Simulation summary

| formula | symmetry | case | functional | remark | result |
|---|---|---|---|---|---|
| thermal ALD of Ir on Ir(111) from IrCl(CO)3, then (CH3)3CNH2 | - | doses: 10 Pa for 2 s then 100 Pa for 10 s, with 5 s purges | a mean-field microkinetic model on r2SCAN+rVV10//rev-vdW-DF2 (worse than guessing on published processes) | this model missed its lab check; the model has no sink for the precursor's carbon, so any that stays limits growth; unlimited, CVD-like growth from an endless supply of gas, with solid C favoured | net Ir growth per cycle (400 °C) 50 atoms/nm² |
| gas-phase reaction CH3NHCH2CH2N(CH3)CH3 → CH3N(CH3)CH2CH2NCH2 + H2 | - | - | r2SCAN-D4//PBE0-D3(BJ) | not checked against measurements | reaction enthalpy at 298 K 101.5 kJ/mol |
| interstitial Sr solute atom in organically modified silicate glass (SiCOH) with two methyl groups to every three Si | - | defect charge 0, energetically preferred site of each cell, arithmetic mean over cells | PBEsol on r2SCAN geometries | not checked against measurements; the glass is a bond-switching model | solution energy (against bulk Sr) -0.12 eV; solution energy (against a free Sr atom) -1.93 eV |
| a-InGaZnO4 at a low density of 4.75 g/cm³ | - | Zn atom (with a share of the trapped electrons; neighbours O at 1.93, 2.00 and 2.00 Å; nearest metal In at 2.49 Å; 2.43 Å from the defect) at interstitial H (charge -1; as a hydroxyl; nearest metals Zn at 2.4 Å, In at 2.7 Å, In at 2.8 Å, Zn at 2.9 Å and In at 2.9 Å) | r2SCAN | a learned potential made the glass; metals trap two of the electrons, and in HSE06 such forms are almost never as stable as charge +1; includes a lasting rearrangement of the glass | gain of s electrons in the atom's sphere (relative to the same atom without the defect) 0.06 |
| W at a (11-23)[1-100] STGB in hcp Ru | - | solute coverage 1.21 atoms/nm² | PBEsol | the same calculation in r2SCAN missed its lab check | segregation energy from its most stable site in bulk Ru (negative if bound) (most stable site) -0.37 eV |
| PH adsorbed on Al-terminated RuAl(100) | - | - | rev-vdW-DF2 | - | net Bader charge on the adsorbate -1.35 e; work function change on adsorption (one adsorbate per 1.07 nm²) 0.37 eV; highest harmonic wavenumber of the adsorbate 1655 cm-1 |
| Al(CH2CHCH2)(C2H5)* → Al(C2H5)* + CH2CHCH2* on Al/Co-terminated CoAl(110) | - | - | harmonic transition-state theory on RPBE//rev-vdW-DF2 | - | log10 of the forward rate constant in s⁻¹ (200 °C) 10.4; log10 of the forward rate constant in s⁻¹ (300 °C) 10.8; log10 of the forward rate constant in s⁻¹ (400 °C) 11.1; log10 of the backward rate constant in s⁻¹ (300 °C, per site at unit coverages) 7.2 |
| In-Ga-Zn oxide (amorphous, 2:1:2 metal atomic ratio) | - | Ga atom (bonded to 5 O at 1.83 to 2.20 Å), sample 2, generated by quenching, no defect introduced | r2SCAN with semicore states | such values missed their lab check; a learned potential made the glass | quadrupole coupling C_Q of ⁷¹Ga -33.8 MHz |
| GaAs | - | phosphorus substitutional on gallium, charge +1, spin 1/2, about C3v symmetry, nucleus: As with 1 P at 2.42 Å and 3 Ga at 2.50 Å, 3.96 Å from the atom with the most spin | r2SCAN on HSE06 geometries | rough, as it's sensitive to the k-mesh; the isotropic part lacks core polarization; in a test radical the isotropic part was over 25% off the all-electron value | isotropic ⁷⁵As hyperfine coupling a 54.3 MHz; axial ⁷⁵As hyperfine coupling b (A∥ = a + 2b) 26.3 MHz |
| α-SiO2(0001) (quartz) with 9.7 geminal Si–OH groups per nm² | - | N atom (in C12H31N4W; bonded to C and W; N-C 1.45 Å, N-W 1.76 Å) of reacted W(NtBu)2(NMe2)2 (turned into C12H31N4W (with H from the slab, on O)), adsorbate coverage of 0.70 per nm² | r2SCAN ΔSCF on r2SCAN+rVV10 geometries | its lab check passed, but had no case like this; other products may be lower | core-level N 1s binding energy (from the vacuum level of the adsorbate-free surface, calibrated to one measured line) 402.64 eV |
| a free-standing (010) film of 6 cation layers cut from monoclinic (P21/c) ZrO2 | - | with 2 H2O taken up on each face per 27 Å² cell | r2SCAN+rVV10 | not checked against measurements; sensitive to the arrangement of H | mean cation Bader charge in cation layer 1 (counted from the face with the higher vacuum level) 2.70 e; mean cation Bader charge in cation layer 2 (counted from the face with the higher vacuum level) 2.67 e; mean cation Bader charge in cation layer 3 (counted from the face with the higher vacuum level) 2.67 e; mean cation Bader charge in cation layer 4 (counted from the face with the higher vacuum level) 2.67 e; mean cation Bader charge in cation layer 5 (counted from the face with the higher vacuum level) 2.67 e; mean cation Bader charge in cation layer 6 (counted from the face with the higher vacuum level) 2.70 e |
| otherwise H-terminated GaN(0001) | - | reaction GaCH3(g) + NH2* → NH(GaH(CH3))* (insertion in a surface bond) at a surface Ga atom, 3/4 ML H, with an H-terminated Ga neighbour, 1.05 nm² supercell | rev-vdW-DF2//r2SCAN+rVV10 | not checked against measurements; the surface rearranged as it relaxed | adsorption energy before reaction (negative if bound) -2.62 eV; reaction energy (from the separated reactants to the product) -1.72 eV |
| Σ3 (110) twist grain boundary in bcc V | - | - | r2SCAN + Landauer transport | this method missed its lab check; may be that of a magnetically ordered state, which other functionals don't give; its magnetic state is unsure; may not be converged | specific resistance 1.99 fΩ m²; mean electron reflection probability 60.6 %; Landauer conductance per area 0.3041 ×10¹⁵ S/m² |
| wurtzite GaN with Gd on 33.3% of the cation sites | - | (0001) film at -2% biaxial strain, one quasi-random Ga32Gd16N48 cell | PBEsol | not checked against measurements | electromechanical coupling kt² 3.2 % |
| a shorted capacitor of wurtzite Al0.67Sc0.33N (0001) between N-ended TiN(111) electrodes | - | 8 cation planes thick, ordered alloy with zigzag chains of the rarer cation, rock-salt TiN strained to fit the film, abrupt single-domain model | r2SCAN+rVV10 | not checked against measurements; the electrode is strained by up to 5.6% | out-of-plane zero-field polarization of the structure in the film's middle (counted from the layered hexagonal structure) 106.1 μC/cm²; electric displacement field in the film's middle 106.2 μC/cm²; out-of-plane strain in the film's middle (relative to the bulk at the same in-plane lattice) 0.1 % |
| crystalline InGaZnO4 (R3m) at a substitutional Zr doping level of 3.1×10²¹/cm³ (Zn-site fraction 25%) | - | Ga/Zn layer-ordered crystal, periodic neutral dopants, pristine r2SCAN cell, no SOC | LAK on r2SCAN geometries | not checked against measurements; the valence band edge is ill-defined | shift on doping of the fourth-lowest level into which the valence band edge splits -0.541 eV; spectral weight of the fourth-lowest level into which the valence band edge splits 31 %; shift on doping of the fifth-lowest level into which the valence band edge splits 5.696 eV; spectral weight of the fifth-lowest level into which the valence band edge splits 10 % |
| reaction Ni(Me-amd)2(g) + 2 SiH3N(CH3)2(g) → NiSi2(s) + 2 HMe-amd(g) + 2 CH3NCH2(g) + 3 H2(g) | - | HMe-amd: N,N'-dimethylacetamidine, Me-amd: N,N'-dimethylacetamidinate | optB88-vdW//rev-vdW-DF2 | this method missed its lab check, putting depositions too far uphill | electronic reaction energy 0.60 eV; reaction free energy with each gas at 1 bar (200 °C) -2.06 eV; reaction free energy with each gas at 1 bar (300 °C) -2.56 eV; reaction free energy with each gas at 1 bar (400 °C) -3.06 eV |
| reaction Si2Cl6* → 2 SiCl3* on Si-terminated C54-TiSi2(111) | - | - | RPBE//rev-vdW-DF2 | not checked against measurements | reaction energy (each species adsorbed separately) -0.56 eV |
| O at an interstitial site in amorphous In-Ga-Zn oxide (In:Ga:Zn = 1:1:2 at. ratio) | - | at a site where it rests at charge 0 as a peroxide ion, with O bonded to Ga at 1.90 Å, In at 2.47 Å, and O bonded to Ga at 1.89 Å, Zn at 2.03 Å, Fermi level at the conduction band minimum, against ½O2 | DD-PBE0 | a learned potential made the glass; not checked against measurements, and a related check on crystals missed; a single hole may be bound too weakly; one site in one model; a lower form of another sort isn't counted | formation energy (charge -1) 0.67 eV |
| the second transition state in the aqueous cleavage of the Si-O bond of Si(OH)3-OSi(OH)3 (a cluster model of SiO2) by H3PO4 | - | 3 further explicit waters, etchant at 1 mol/L, associative path; at this point: H transfer | B3LYP-D4/C-PCM | - | Si-O distance (bond to the leaving group) 1.874 Å; magnitude of the imaginary frequency 527 cm-1 |
| bare Ta(110) | - | ordered monolayer of the thiol C10H5F17S (R-SH → RS* + ½ H2, R = 1H,1H,2H,2H-perfluorodecyl), 3.72 molecules per nm², 2 per cell | optB88-vdW on rev-vdW-DF2 geometries | this kind of calculation missed its lab check; such changes were mostly too negative; noisy by about 0.05 eV | change in work function on coating -0.15 eV |
| an isolated pair of neutral Ti and Sb atoms | - | lowest electronic state found, head-on collision, by centre-of-mass energy | scalar-relativistic CCSD(T) | not checked against measurements | distance of closest approach (at 100 eV) 1.132 Å; distance of closest approach (at 300 eV) 0.856 Å; distance of closest approach (at 1000 eV) 0.609 Å |
| beta-Si3N4 | P63/m | complex formed by a carbon substitutional on nitrogen and a carbon substitutional on silicon, charge -3, on the N site with 3 Si at 1.73 to 1.74 Å, atom: Si with 3 N at 1.72 to 1.75 Å and 1 C at 1.81 Å, 1.8 Å from the defect | r2SCAN ΔSCF | such values missed their lab check; the frozen core may make Si's shifts 10 to 20% too large | core-level Si 2p binding-energy shift (relative to the perfect crystal) -2.16 eV; initial-state part of the Si 2p shift (relative to the perfect crystal) -1.97 eV; final-state (screening) part of the Si 2p shift (relative to the perfect crystal) -0.19 eV |
| a-TiO2 with a surface OH coverage of 4.1 per nm² | - | HfCl4 adsorbed on a full inhibitor layer of trimethoxy(propyl)silane (bound by Si(nPr)(OMe)3 + H* → SiC5H13O2* + CH4O; 2.0 per nm²), A = 1.46 nm² per cell | HSE06-D3(BJ)//r2SCAN+rVV10 | not checked against measurements; it binds more strongly between the inhibitors; one patch of a glass that a learned potential made | molecular adsorption energy (negative if bound) -1.48 eV |
| non-crystalline In-Zn oxide of metal composition In:Zn = 1:5 | - | Zn atom (bonded to 4 O at 1.93 to 2.13 Å), sample 1, generated by quenching, no defect introduced | LAK on r2SCAN geometries | such values missed their lab check; a learned potential made the glass | quadrupole coupling C_Q of ⁶⁷Zn -21.1 MHz |
| vacancy of Pd in free-standing monolayer PdS2 (pentagonal) | - | - | rev-vdW-DF2 | not checked against measurements | formation energy when neutral (from fcc Pd) 2.37 eV; formation energy when neutral (S-rich) 1.79 eV; formation energy when neutral (Pd-rich) 2.37 eV |
| wz-Al0.75Sc0.25N with a cation-site Y concentration of 16.7% | - | (0001) film, εxx = εyy = -2%, single SQS cell (Al28Sc12Y8N48) | r2SCAN | not checked against measurements | longitudinal sound speed along c at open circuit 8.26 km/s |
| a free-standing (011) film of 8 cation layers cut from polar orthorhombic (Pca21) HfO2 | - | polar axis c, with 1 × (3 O replaced by 2 N) on each face per 37 Å² cell | r2SCAN on r2SCAN+rVV10 geometries | not checked against measurements | energy of the crystal that it was cut from relative to the bulk monoclinic (P21/c) phase 61.7 meV per cation; vacuum level at the polarization's positive face minus that at its negative face -1.17 eV |
| pristine TiN(100) | - | reaction [C5H7O2]* + Ru(PhEt)(Et-chd) → [C5H7O2]Ru(PhEt)* + Et-chd (Ru(PhEt)(Et-chd) = (1-ethyl-1,4-cyclohexadiene)(ethylbenzene)ruthenium) at a full inhibitor layer of acetylacetone (enol) (bound by Hacac → C5H7O2* + ½ H2; 3.4 per nm²), less one molecule per cell,, A = 1.78 nm² per cell | optB88-vdW//r2SCAN+rVV10 | not checked against measurements; a spectator ligand has slipped on or left its metal | reaction energy (from the separated reactants to the separated products) 1.53 eV |
| 4H-SiC | P63mc | Ag on Si's site, on the hexagonal site of Si, net spin 2 μB at charge +1 and 3 μB at charge 0 | HISS | such barriers missed their lab check, and real ones can be far lower | classical capture barrier from the configuration-coordinate curves (hole capture at charge 0) 0.04 eV; Marcus capture barrier (hole capture at charge 0) 0.04 eV |
| the gas-phase dissociative ionization e⁻ + TiCl4(AsH3) → TiCl3(AsH3) + Cl⁺ + 2 e⁻ | - | - | B2GP-PLYP-D3(BJ)//ωB97X-D3(BJ) | not checked against measurements | thermochemical threshold energy at 0 K 16.41 eV |
| TiCl4 on the (0001) surface of θ-TaN with a full NH layer in the positions of the next N | - | molecular adsorption, coverage 1.12 nm⁻² | r2SCAN+rVV10 | not checked against measurements; an idealized termination | adsorption energy (negative if bound) -0.92 eV |